Relaxed structures from a DFT study of S on N's site next to a vacancy of Ga in GaN (P63mc)

They can include metastable forms, forms that only their symmetry keeps from distorting, and reference structures, such as a clean host or a free molecule. Many lattices were held, and may come from another functional. Learned potentials proposed many of the starting structures, and made any amorphous part.

A supercell with the defect (35 Ga, 35 N and 1 S atoms, charge +1, net moment 3 μB), relaxed in r2SCAN:
71
Lattice="-7.9599 2.7574 5.1846 7.9599 -2.7574 5.1846 4.7759 8.2721 5.1846" pbc="T T T"
N 0.005 1.838 1.956
Ga -1.588 0.969 2.616
Ga 1.592 0.96 2.617
N 6.387 -1.838 4.534
N -3.19 3.689 4.548
N 0.012 3.667 4.548
N 3.184 3.694 4.535
N 4.781 0.924 4.551
N -1.609 0.963 4.556
N 1.617 0.96 4.555
Ga 4.771 4.61 5.149
Ga 3.191 7.35 5.145
Ga 4.817 -0.911 5.192
Ga 0.006 1.842 5.197
Ga 6.37 1.839 5.187
Ga -3.208 1.863 5.19
Ga 3.209 1.87 5.19
Ga -1.578 4.561 5.195
Ga 1.593 4.597 5.187
N 4.772 -0.9 7.14
N -3.172 1.841 7.139
N 0.004 1.839 7.139
N 3.177 1.835 7.138
N 6.378 1.826 7.139
N 4.776 4.354 7.066
N -4.768 4.605 7.141
N -1.594 4.589 7.143
N 1.582 4.593 7.141
N 7.963 4.593 7.142
N -0.014 7.351 7.141
N 2.968 7.476 7.063
N 6.582 7.469 7.063
Ga -1.58 0.928 7.774
Ga 1.589 0.921 7.774
Ga 4.774 0.935 7.782
Ga 7.966 0.917 7.784
Ga -3.184 3.678 7.786
Ga -0.008 3.671 7.787
Ga 3.138 3.661 7.803
Ga 6.41 3.653 7.802
Ga 9.552 3.667 7.775
Ga -4.783 6.439 7.775
Ga -1.595 6.424 7.774
Ga 1.552 6.405 7.803
Ga 8.003 6.407 7.804
Ga 0.012 9.187 7.773
S 4.779 6.435 9.238
N 1.584 0.909 9.719
N 3.151 3.643 9.741
N 6.399 3.637 9.741
N -0.002 3.674 9.735
N 9.556 3.673 9.721
N -1.607 6.434 9.72
N 1.542 6.429 9.742
N 8.015 6.425 9.743
N -3.186 9.192 9.71
N -0.004 9.19 9.721
Ga -1.604 10.102 10.332
Ga 0.007 1.836 10.37
Ga 3.166 1.81 10.377
Ga 4.776 4.445 10.377
Ga 1.578 4.59 10.384
Ga 7.973 4.587 10.381
Ga -0.039 7.359 10.374
Ga 3.055 7.426 10.379
Ga 6.504 7.424 10.38
N 1.591 4.594 12.326
N 4.775 4.591 12.303
N 3.181 7.355 12.306
N 6.375 7.352 12.305
Ga 4.779 6.433 12.923

A supercell with the defect (35 Ga, 35 N and 1 S atoms, charge +1, net moment 3 μB), relaxed in HSE06:
71
Lattice="-7.9599 2.7574 5.1846 7.9599 -2.7574 5.1846 4.7759 8.2721 5.1846" pbc="T T T"
N 0.006 1.837 1.958
Ga -1.588 0.975 2.618
Ga 1.594 0.966 2.62
N 6.387 -1.836 4.534
N -3.19 3.688 4.549
N 0.011 3.666 4.548
N 3.182 3.693 4.534
N 4.781 0.924 4.551
N -1.609 0.963 4.557
N 1.618 0.959 4.557
Ga 4.77 4.606 5.138
Ga 3.187 7.352 5.134
Ga 4.818 -0.91 5.192
Ga 0.007 1.841 5.198
Ga 6.37 1.839 5.186
Ga -3.208 1.864 5.19
Ga 3.209 1.87 5.19
Ga -1.578 4.559 5.194
Ga 1.592 4.596 5.185
N 4.773 -0.9 7.141
N -3.171 1.841 7.14
N 0.006 1.839 7.139
N 3.177 1.834 7.138
N 6.379 1.825 7.14
N 4.775 4.341 7.06
N -4.768 4.605 7.141
N -1.593 4.588 7.142
N 1.583 4.593 7.142
N 7.961 4.593 7.143
N -0.015 7.351 7.141
N 2.956 7.483 7.056
N 6.593 7.476 7.057
Ga -1.579 0.931 7.773
Ga 1.59 0.922 7.773
Ga 4.773 0.934 7.781
Ga 7.966 0.917 7.783
Ga 6.414 3.648 7.805
Ga -3.183 3.678 7.785
Ga -0.008 3.671 7.786
Ga 3.133 3.657 7.805
Ga 9.551 3.665 7.774
Ga -4.783 6.438 7.773
Ga -1.595 6.423 7.773
Ga 1.546 6.404 7.805
Ga 8.009 6.405 7.806
Ga 0.014 9.186 7.773
S 4.779 6.435 9.252
N 1.584 0.911 9.718
N 3.151 3.642 9.742
N 6.398 3.637 9.742
N -0.002 3.674 9.735
N 9.553 3.672 9.72
N -1.605 6.433 9.719
N 1.542 6.43 9.744
N 8.015 6.426 9.744
N -3.186 9.192 9.713
N -0.002 9.189 9.72
Ga -1.602 10.104 10.32
Ga 0.007 1.836 10.369
Ga 3.166 1.81 10.377
Ga 4.775 4.44 10.382
Ga 1.578 4.59 10.383
Ga 7.972 4.587 10.382
Ga -0.04 7.359 10.373
Ga 3.05 7.429 10.383
Ga 6.508 7.427 10.384
N 1.59 4.594 12.325
N 4.774 4.59 12.306
N 3.179 7.356 12.309
N 6.376 7.352 12.308
Ga 4.779 6.434 12.92

A supercell with the defect (35 Ga, 35 N and 1 S atoms, charge +1, net moment 3 μB), relaxed in PBEsol:
71
Lattice="-7.9599 2.7574 5.1846 7.9599 -2.7574 5.1846 4.7759 8.2721 5.1846" pbc="T T T"
N 0.004 1.838 1.957
Ga 1.593 0.945 2.608
Ga -1.589 0.955 2.608
N 6.387 -1.841 4.536
N 4.78 0.923 4.549
N -3.189 3.69 4.547
N 0.012 3.668 4.547
N 3.188 3.697 4.537
N -1.609 0.963 4.551
N 1.616 0.961 4.552
Ga 4.816 -0.913 5.191
Ga 0.006 1.842 5.195
Ga 6.369 1.84 5.187
Ga -3.21 1.862 5.188
Ga 3.209 1.87 5.189
Ga -1.579 4.562 5.194
Ga 1.593 4.597 5.188
Ga 4.772 4.614 5.172
Ga 3.194 7.348 5.168
N 4.768 -0.899 7.139
N -3.169 1.84 7.138
N 0.003 1.838 7.138
N 3.174 1.833 7.137
N 6.38 1.824 7.138
N 4.777 4.375 7.079
N -4.766 4.608 7.14
N -1.594 4.589 7.142
N 1.582 4.592 7.141
N 7.965 4.592 7.141
N -0.015 7.351 7.14
N 2.985 7.465 7.075
N 6.563 7.458 7.077
Ga -1.58 0.924 7.775
Ga 1.587 0.921 7.776
Ga 4.774 0.935 7.781
Ga 7.967 0.916 7.784
Ga -3.184 3.677 7.784
Ga -0.005 3.673 7.786
Ga 3.149 3.668 7.795
Ga 6.4 3.66 7.795
Ga 9.552 3.668 7.775
Ga -4.781 6.441 7.776
Ga -1.596 6.424 7.776
Ga 1.564 6.41 7.796
Ga 7.989 6.413 7.795
Ga 0.009 9.187 7.773
S 4.78 6.437 9.19
N 1.583 0.907 9.72
N 3.151 3.644 9.737
N 6.401 3.639 9.737
N -0.002 3.675 9.734
N 9.559 3.674 9.722
N -1.608 6.436 9.722
N 1.543 6.428 9.738
N 8.013 6.425 9.739
N -3.185 9.193 9.709
N -0.006 9.192 9.721
Ga 0.006 1.837 10.371
Ga 3.165 1.81 10.377
Ga 4.776 4.446 10.371
Ga 1.579 4.59 10.382
Ga 7.975 4.587 10.379
Ga -0.037 7.359 10.374
Ga 3.055 7.426 10.373
Ga 6.503 7.426 10.374
Ga -1.606 10.102 10.356
N 1.592 4.595 12.326
N 4.777 4.593 12.298
N 3.183 7.353 12.3
N 6.372 7.352 12.299
Ga 4.779 6.434 12.929

A supercell with the defect (35 Ga, 35 N and 1 S atoms, charge +1, net moment 3 μB), relaxed in RPBE:
71
Lattice="-7.9599 2.7574 5.1846 7.9599 -2.7574 5.1846 4.7759 8.2721 5.1846" pbc="T T T"
N 0.003 1.841 1.956
Ga 1.586 0.944 2.611
Ga -1.584 0.952 2.611
N 6.385 -1.844 4.538
N -3.189 3.689 4.549
N 0.011 3.669 4.549
N 3.19 3.696 4.539
N 4.78 0.922 4.552
N -1.607 0.96 4.554
N 1.613 0.959 4.554
Ga 4.814 -0.915 5.192
Ga 0.004 1.842 5.198
Ga 6.368 1.842 5.188
Ga -3.21 1.86 5.19
Ga 3.209 1.869 5.191
Ga -1.58 4.565 5.196
Ga 1.594 4.597 5.187
Ga 4.773 4.62 5.171
Ga 3.2 7.345 5.167
N 4.772 -0.903 7.142
N -3.176 1.838 7.14
N 0.001 1.838 7.142
N 3.177 1.837 7.139
N 6.377 1.831 7.14
N 4.777 4.409 7.088
N -4.771 4.603 7.143
N -1.595 4.59 7.144
N 1.582 4.591 7.14
N 7.966 4.592 7.141
N -0.007 7.35 7.143
N 3.016 7.448 7.084
N 6.533 7.442 7.086
Ga -1.583 0.922 7.775
Ga 1.588 0.92 7.776
Ga 4.776 0.934 7.783
Ga 7.965 0.919 7.785
Ga -3.186 3.675 7.786
Ga -0.006 3.673 7.787
Ga 3.149 3.672 7.798
Ga 6.401 3.667 7.798
Ga 9.555 3.669 7.775
Ga -4.779 6.439 7.776
Ga -1.594 6.426 7.776
Ga 1.571 6.407 7.8
Ga 7.983 6.41 7.799
Ga 0.009 9.188 7.773
S 4.78 6.437 9.156
N 1.583 0.905 9.722
N 3.152 3.647 9.739
N 6.401 3.644 9.74
N -0.003 3.676 9.736
N 9.562 3.675 9.724
N -1.609 6.437 9.724
N 1.548 6.426 9.741
N 8.009 6.424 9.741
N -3.184 9.193 9.704
N -0.008 9.193 9.723
Ga 0.005 1.837 10.371
Ga 3.166 1.811 10.378
Ga 4.777 4.462 10.366
Ga 1.579 4.59 10.385
Ga 7.977 4.587 10.382
Ga -0.035 7.359 10.374
Ga 3.069 7.418 10.368
Ga 6.489 7.418 10.369
Ga -1.611 10.099 10.355
N 1.592 4.594 12.329
N 4.777 4.596 12.294
N 3.187 7.351 12.296
N 6.371 7.35 12.297
Ga 4.78 6.433 12.927
